Simulation summary

When an In atom (bonded to 5 O; to 6 O without the defect; 2.70 Å from the defect) at an O vacancy (charge +2; the missing O was bonded to 3 In; nearest metals In at 2.3 Å, In at 2.6 Å, In at 2.7 Å, Ga at 2.8 Å and Ga at 3.1 Å) in a-InGaZnO4 (cooling rate 3 K/ps) is calculated with HSE06 on r2SCAN geometries (remark: such values missed their lab check, which had only other elements; a learned potential made the glass), the quadrupole coupling C_Q of ¹¹⁵In is -175 MHz.